Simulation summary

Calculations on carbon interstitial at the Σ75 asymmetric grain boundary (3 4̄ 0)/(2 1̄1 10) in face-centered cubic copper, misorientation angle 52.2° (MLFF-screened site, rank 24 out of 70 counting from the most stable, areal solute concentration 1.04 atoms/nm²) with PBEsol (remark: not checked against measurements) yield a ΔE_seg (reference: solute at its most stable site in bulk Cu, negative = favourable) of -0.60 eV.